O4 Si1 Sn2 (space group Fd-3m) was studied in PET-OMat-S (machine-learned potential) (remark: without LO-TO splitting), where its maximum zone-center phonon frequency (no LO-TO splitting) equals 764 cm⁻¹.